First-principles data

crystal & symmetry & system & method & theoretical band gap [eV] \\
\hline
ordered In$_{0.5}$Al$_{0.5}$As & P3m1 & +1.2% strain applied along the [0001] axis & HSE06@PBE & 1.06 \\